Computed values

wurtzite Al0.67Sc0.33N(0001) film sandwiched between two Pt(111) electrodes under short-circuit boundary conditions, 8 cation planes thick, ordered alloy with zigzag chains of the rarer cation, fcc Pt strained to fit the film, abrupt single-domain model, polarized from bottom to top, with one N vacancy in the outermost layer at the bottom interface, one per 55 Å², neutral cell by r2SCAN+rVV10 (remark: not checked against measurements) → distance from the emptied site to the nearest Sc (after relaxation) 2.20 Å, distance from the emptied site to the nearest Pt (after relaxation) 1.39 Å, distance from the emptied site to the nearest N (after relaxation) 2.84 Å, distance from the emptied site to the nearest Al (after relaxation) 1.84 Å